Simulation summary

At the PBEsol+SOC level, KLaO6Sn2 [P4/mmm, no. 123] ((110)-plane biaxial strain: +1%) shows a strain energy per atom of 2.510 meV atom⁻¹ and a mean in-plane normal stress in the tension-positive convention of 2.922 GPa.